- Li4BeTeBr4 (P3m1): r2SCAN enthalpy of formation -1.5 eV/atom
- rhombohedral SmSI (#166): PBE enthalpy of formation -1.8 eV/atom